ordered W0.25Mo0.75S2 (Cm), +2% uniaxial strain along [010], other dimensions held | HSE06@PBE | calculated bandgap energy 1.3 eV